At the AM05 level, Ni2AgAl5 (space group Imm2) shows a calculated band gap of 0.0 eV.